DFT results

PBEsol gives tetragonal Ba-Mn-Pb compound BaMn2Pb2 (No. 139) (remark: without LO-TO splitting) a highest-frequency Γ mode without LO–TO splitting of 190 cm^-1.
PBEsol gives rock-salt tantalum monocarbide (remark: without LO-TO splitting) a highest-frequency Γ mode without LO–TO splitting of 564 cm^-1.
PET-OMat-S (machine-learned potential) gives Cr5Mo2 (I4/mmm) (remark: without LO-TO splitting) a highest-frequency Γ mode without LO–TO splitting of 318 cm^-1.
PET-OMat-S (machine-learned potential) predicts that FeCo2Ga3 (P4/mmm) (remark: without LO-TO splitting) has a highest-frequency Γ mode without LO–TO splitting of 263 cm^-1.
SevenNet-0+D3(BJ) (machine-learned potential) gives orthorhombic Ag2POF5 (No. 44) (remark: without LO-TO splitting) a highest-frequency Γ mode without LO–TO splitting of 947 cm^-1.
PBEsol predicts that HgZn3S4 (P3m1) (+2% biaxial strain in the (0001) plane, other dimensions held) (remark: without LO-TO splitting) has a highest-frequency Γ mode without LO–TO splitting of 322 cm^-1.
HSE06 predicts that rhombohedral aluminum carbide (Al13C2) (No. 166) (remark: without LO-TO splitting) has a highest-frequency Γ mode without LO–TO splitting of 853 cm^-1.
SevenNet-0 (machine-learned potential) predicts that monoclinic SnMgSi2O7 (No. 5) (remark: without LO-TO splitting) has a highest-frequency Γ mode without LO–TO splitting of 1107 cm^-1.
PET-OMAD-S (machine-learned potential) predicts that Cd4SnSe2Te3 (Imm2) (remark: without LO-TO splitting) has a highest-frequency Γ mode without LO–TO splitting of 144 cm^-1.
PET-OMat-S (machine-learned potential) predicts that tetragonal Zr-Ga-Cd compound Zr5GaCd2 (No. 140) (remark: without LO-TO splitting) has a highest-frequency Γ mode without LO–TO splitting of 212 cm^-1.
PBEsol predicts that tetragonal scandium tin telluride (Sc2SnTe) (No. 122) (remark: without LO-TO splitting) has a highest-frequency Γ mode without LO–TO splitting of 232 cm^-1.
PBEsol predicts that tetragonal Ta-Pd compound Ta4Pd (No. 87) (remark: without LO-TO splitting) has a highest-frequency Γ mode without LO–TO splitting of 184 cm^-1.
HSE06 gives tetragonal Mg-Y-Sn compound MgY3Sn2 (No. 123) (remark: without LO-TO splitting) a highest-frequency Γ mode without LO–TO splitting of 231 cm^-1.
MACE-MPA-0 (machine-learned potential) gives Ti2GaN (R-3m) (remark: without LO-TO splitting) a highest-frequency Γ mode without LO–TO splitting of 509 cm^-1.
PET-OMAD-S (machine-learned potential) gives Mg2Cd2S3Se (R3m) (remark: without LO-TO splitting) a highest-frequency Γ mode without LO–TO splitting of 359 cm^-1.
PET-OMat-S (machine-learned potential) gives tetragonal Ta-Ir-Al compound TaIr2Al5 (No. 139) (remark: without LO-TO splitting) a highest-frequency Γ mode without LO–TO splitting of 347 cm^-1.
rev-vdW-DF2 predicts that rhombohedral LaH2I (No. 166) (remark: without LO-TO splitting) has a highest-frequency Γ mode without LO–TO splitting of 1045 cm^-1.
MACE-MPA-0 (machine-learned potential) predicts that CrTi2NbN4 (R3m) (remark: without LO-TO splitting) has a highest-frequency Γ mode without LO–TO splitting of 546 cm^-1.
GAM gives hexagonal rubidium thallium scandium telluride (RbTlSc2Te4) (No. 187) (remark: without LO-TO splitting) a highest-frequency Γ mode without LO–TO splitting of 213 cm^-1.
LDA gives tetragonal Sc-Co-Pb compound Sc5Co4Pb (No. 123) (remark: without LO-TO splitting) a highest-frequency Γ mode without LO–TO splitting of 315 cm^-1.
PBEsol gives orthorhombic Ca-Co-Cu compound Ca2Co2Cu (No. 71) (remark: without LO-TO splitting) a highest-frequency Γ mode without LO–TO splitting of 249 cm^-1.
r2SCAN predicts that tetragonal Ca-Ag-Sn compound CaAgSn2 (No. 129) (remark: without LO-TO splitting) has a highest-frequency Γ mode without LO–TO splitting of 194 cm^-1.
MACE-MPA-0 (machine-learned potential) gives hexagonal Ni-Co-In compound Ni7CoIn4 (No. 187) (remark: without LO-TO splitting) a highest-frequency Γ mode without LO–TO splitting of 232 cm^-1.
PBEsol gives monoclinic Co-Ni-Ag compound Co2NiAg (No. 11) (remark: without LO-TO splitting) a highest-frequency Γ mode without LO–TO splitting of 280 cm^-1.